{"compound": "antimony triazide", "space_group": "P-1", "method": "r2SCAN+rVV10 shifted to the HSE06 gap", "absorption threshold for vertical transitions at α = 1 μm⁻¹ [eV]": 3.93, "calculated blueshift of the absorption onset from the bandgap [eV]": 0.65, "absorption threshold for vertical transitions at α = 10 μm⁻¹ [eV]": 4.21, "α_direct at λ = 589 nm [per μm]": 0.00, "ideal solar cell efficiency for a 0.5 μm thick absorber with direct absorption only [%]": 0.6}
{"compound": "Ti4C3P", "space_group": "P63/mmc", "method": "r2SCAN", "average atomic basin volume of titanium from Bader analysis [Å^3]": 8.2, "average atomic basin volume of carbon from Bader analysis [Å^3]": 13.0, "average atomic basin volume of phosphorus from Bader analysis [Å^3]": 18.9}